C (interstitial) at the C54-TiSi2 (101) twin GB, 1.24 solute atoms per nm², with a the shortest axis and c the longest
functional: r2SCAN
shortest C-Si distance: 1.85 Å
shortest C-Ti distance: 2.07 Å
Bader charge of the C solute: -2.78 e
expansion normal to the boundary, relative to the clean one: 0.08 Å

hexagonal TaSi2 [P6_222, #180], carbon hopping between interstitial positions, top of the minimum-energy path for diffusion along [001], 1 Si and 1 Ta in the coordination shell of C
functional: r2SCAN
shortest C-Si distance: 1.74 Å
shortest C-Ta distance: 1.92 Å
distance of C from the nearest ideal Si site: 1.13 Å
length of C's hop: 1.57 Å